First-principles data

When platinum substituting for iron (14-fold site) in VFe$_{4}$Al$_{3}$ (P4/mmm) (1 in 16) is calculated with PBEsol, the D(E) averaged from about 0.4 eV below to about 0.4 eV above E$_{F}$ is 0.788 states/eV per atom, the spin polarization P close to the Fermi level is -37.77 % and the largest local spin magnetic moment μ$_{spin}$ is 0.718 μ_B.